| Formula | Space group | System | Theory | Remark | Result |
|---|---|---|---|---|---|
| Hf2Ti3MoN6 | Cm | - | PBE | doubtful: it includes the strain energy of another functional's geometry | E_f -1.70 eV/atom |
| HfZr4O10 | R-3m | 10 GPa | PBEsol | - | calculated energy gap 3.44 eV |
| Bi4Se3Te3 | - | two-dimensional crystal, constrained to the Bi4S3Te3 lattice | PBE+D4 | - | calculated lowest direct band-gap energy E_dir 1.337 eV |
| SnCrO2F2 | C2/c | - | PBE+U | - | mean atomic volume 14.4 Å³ per atom |